Compound & Space group & Theory & Result \\
\hline
BaBe4As3 & P4/mmm & GGA-PBEsol & net magnetic moment μ 0.00 μB/atom \\
hexagonal Y3N2Cl & No. 194 & r2SCAN meta-GGA & crystal density 5.37 g cm⁻³; signed distance to the hull of all other phases (positive above) 85 meV per atom; cohesive energy of the solid 5.71 eV per atom; DOS at the Fermi level 0.28 per eV per atom \\